First-principles data

TaNb3Pt5 (Imm2) was studied in PET-OMat-S (machine-learned potential), where its formation energy equals -0.52 eV/atom. BiCa₂KO₅ (Immm) was studied in PBEsol, where its formation energy equals -2.01 eV/atom.